Simulation summary

ωB97X-D3(BJ) gives gaseous SiF2(NH3) (name: amminedifluorosilicon) a center-to-ligand Si-F separation of 1.646 Å, a Si-N internuclear distance of 2.095 Å, a F–Si–F valence angle of 99 deg and a F-Si-N bond angle of 87 deg.
HSE06 predicts that As<sub>Hf</sub> in HfSiO<sub>4</sub> (I4<sub>1</sub>/amd, #141) (remark: the host's gap may be too narrow; this method missed its lab check) has a (-/2-) double acceptor level above the valence band of 6.23 eV, a (-/2-) double acceptor level below the conduction band of 0.98 eV, a (2-/3-) triple acceptor level above the valence band of 6.52 eV and a (2-/3-) triple acceptor level below the conduction band of 0.70 eV.
HISS predicts that Na<sub>i</sub> in alpha-quartz SiO<sub>2</sub> (M<sub>tot</sub> = 1 μ_B at q = 0, M<sub>tot</sub> = 0 μ_B at q = -1, metastable state at q = -1) (remark: one charge is never the lowest (negative U); such values missed their lab check) has an energy released on relaxing charge state 0 from the equilibrium geometry of charge state -1 to its own of 3.76 eV and an energy released on relaxing charge state -1 from the equilibrium geometry of charge state 0 to its own of 2.12 eV.
HSE06-D3(BJ)//r²SCAN+rVV10 predicts that the reaction Ti* + 4 F* → Ti vacancy + TiF4(g) at a top Ti atom (originally bonded to 4 O and 2 F) on fluorinated anatase TiO<sub>2</sub>(101), with 10.3 F per nm² (A = 1.16 nm² per surface cell) (remark: not checked against measurements) has an energy change on desorption of the etch product of 3.62 eV.